DFT results

PBEsol run on CoRh4 in R-3m, #166 finished: lowest zone-center optical phonon frequency (negative if imaginary) = 85.04 1/cm